DFT results

formula & space group & theory & result \\
\hline
K2NaInF6 & Fm-3m & r²SCAN & B/G 1.81; longitudinal wave velocity 4.79 km s⁻¹; transverse elastic wave velocity vt 2.70 km s⁻¹; average sound speed v_avg 3.00 km s⁻¹; T_Debye 358 K; κL,min 0.91 W/(m K) \\
Ti3TaC & C2/m & r²SCAN & color coordinate L* 76; color coordinate a* 1; b* 3; chroma in the CIE L*a*b* colour space 3 \\
SiAs2Te4 & R-3m, no. 166 & r2SCAN+rVV10 & interband contribution to ε2 at 0.5 eV 68; interband contribution to ε2 at 0.75 eV 85; interband contribution to ε2 at 1 eV 113; interband contribution to ε2 at 1.25 eV 97; interband contribution to ε2 at 1.5 eV 55; interband contribution to ε2 at 2 eV 53 \\
MgTi2O4 & P1, no. 1 & r2SCAN+U & formation energy from the elements -3.12 eV atom⁻¹ \\
Sr2IrAl & R3m, no. 160 & r2SCAN+rVV10 & average imaginary part of the interband relative permittivity (800–2500 nm) 23 \\
PtIn5 & I4/mcm, no. 140 & r²SCAN & formation energy from the elements -0.27 eV atom⁻¹ \\
Na2Ni(C5O5)2·6H2O & P-1, no. 2 & r2SCAN+U+rVV10 & C44 18.7 GPa; C55 7.0 GPa; C66 5.8 GPa; C14 2.3 GPa; C15 1.1 GPa; C16 1.4 GPa \\
EuRuCdH6 & F-43m & r²SCAN & energy offset ΔE to the next same-spin valence band 0.00 eV; absolute VBM↑–VBM↓ separation 2.54 eV \\